Simulation summary

formula  space group  case  functional  remark  result  lab value
Zn2Si2PSb3  #5  -  r2SCAN  doubtful  mean electron effective mass 0.19 m_e  -
Pt3Al  P4/mbm  -  MS-PBEl  -  density of states within about 0.4 eV of the Fermi level 0.519 states/eV per atom  -
Ca2Pb4Te3Se3  Pmmm  -  r²SCAN-L  -  onset of strong absorption (10 per μm) 1.943 eV; reflectance at 589 nm 45.68 %; refractive index at 589 nm 5.001; extinction coefficient at 589 nm 0.903; refractive index at 193 nm 0.851; extinction coefficient at 193 nm 1.671  -
Sr3SeTe2(001) surface  #71  20.6 Å thick film  optB88-vdW  -  ionization energy 4.1 eV  -
MgLa3O  #221  -  r2SCAN  -  density of states within about 0.4 eV of the Fermi level 0.826 states/eV per atom  -
Cs2MgMnCl6  #139  -  HSE06  -  theoretical widest gap near the Fermi level 4.745 eV; theoretical gap between filled and empty levels 4.745 eV; largest spin moment on one atom 4.650 μB  -
tetragonal Fe2B  I4/mcm  -  PET-OMat-S (machine-learned potential)  -  formation energy -0.3 eV/atom  formation enthalpy -17 kcal/mol (298 K)
LaPt3Sb  I4mm  (100) surface, 12.5 Å film  r²SCAN+D3(BJ)  -  density of states within about 0.2 eV of the Fermi level 0.502 states/eV per atom  -